Computed values

* glassy (In2O3)0.399(SnO2)0.266(ZnO)0.238(GeO2)0.098: r²SCAN with HSE06's shift (remark: a learned potential made the glass) refractive index at 633 nm 2.091